DFT results

formula; space group; case; method; maximum host-atom displacement Δr_max [Å]
Ag1 Au2 Pt3; Amm2, #38; neutral interstitial B atom, calculated in a cell of 36 atoms; DFT-PBEsol; 0.123